orthorhombic Cu<sub>3</sub>PS<sub>4</sub> [Pmc2<sub>1</sub>] was studied in PBE+D3 (remark: doubtful: it includes the strain energy of another functional's geometry), where its total energy with respect to the Pmn21-ordered phase equals 131.9 meV/atom.